Simulation summary

- LaPdAuGe2, (100) film, about 9 Å thick (on the ordered crystal's own axes), with Cu for the outermost Au: DFT-HSE06 density of states within about 0.2 eV of the Fermi level 0.521 states/eV per atom
- AgCu9 (Pmmm), (110) surface, 8.3 Å film: r²SCAN+rVV10 (remark: doubtful) density of states within about 0.2 eV of the Fermi level 0.363 states/eV per atom
- In3Sn (Pm-3m), (111) surface, 13.6 Å film: DFT-r2SCAN (remark: doubtful) density of states within about 0.2 eV of the Fermi level 0.536 states/eV per atom
- ordered Ta0.2Nb0.8Ru (P4/m, no. 83): HISS density of states within about 0.2 eV of the Fermi level 0.414 states/eV per atom
- MgHfPtZn (F-43m, no. 216), (110) face, 9.1 Å thick film: DFT-r2SCAN density of states within about 0.2 eV of the Fermi level 0.548 states/eV per atom
- Co2Hf3Si4 (C2/m, no. 12), (110) face, 14.2 Å thick film: HSE03 density of states within about 0.2 eV of the Fermi level 0.457 states/eV per atom
- NbVS5 (P21/m), sheet, 1 layer: r²SCAN+D3(BJ) density of states within about 0.2 eV of the Fermi level 0.358 states/eV per atom
- Cs2AuCdO (P2_1/m, no. 11), (010) face, 7.3 Å thick film: DFT-HSE06 density of states within about 0.2 eV of the Fermi level 0.350 states/eV per atom
- V4FeGe3 (I4/mcm, no. 140), (100) face, 9.4 Å thick film: BEEF-vdW (remark: doubtful) density of states within about 0.2 eV of the Fermi level 1.009 states/eV per atom, spin polarisation near the Fermi level 1.36 %, largest spin moment on one atom 2.124 μB
- Ti3Ni3Ge2Si (P-62m, no. 189), (10-10) face, 21.3 Å thick film: DFT-r2SCAN density of states within about 0.2 eV of the Fermi level 0.710 states/eV per atom
- Hf3CuC (Cmcm, no. 63), (110) face, 12.6 Å thick film: DFT-HSE06 density of states within about 0.2 eV of the Fermi level 0.420 states/eV per atom
- TiMo3 (Cmmm, no. 65), (010) face, 11.2 Å thick film: TASK density of states within about 0.2 eV of the Fermi level 0.904 states/eV per atom
- hexagonal HfB2, (10-11) face, 6.4 Å thick film: DFT-PBEsol density of states within about 0.2 eV of the Fermi level 0.286 states/eV per atom
- Hf5In2 (C2/m), (100) surface, 18.9 Å film: DFT-HSE06 density of states within about 0.2 eV of the Fermi level 0.589 states/eV per atom
- Ta5Pt (C2/m, no. 12), (100) face, 4.8 Å thick film: SG4 (remark: doubtful) density of states within about 0.2 eV of the Fermi level 1.300 states/eV per atom
- CaPdCuGa2 (I-4m2): r²SCAN+SOC density of states within about 0.2 eV of the Fermi level 0.425 states/eV per atom